1. Ge2Si3C3 [Pm]: GFN1-xTB (tight binding) (remark: doubtful: it relaxed to a cell whose proportions differ from the given one's by over 8%) density of states within about 0.4 eV of the Fermi level 0.065 states/eV per atom
2. AuCu3Li16 [No. 87]: PBEsol calculated band gap 0.0 eV